DFT results

At the DFT-r2SCAN level, Mn2UGe2 (#139) ((001)-plane biaxial strain: +2.4%) shows a DOS near E_F (about ±0.2 eV) of 0.698 states/eV per atom, a spin polarization around the Fermi energy of -8.01 % and a largest on-site spin moment of 3.789 μB.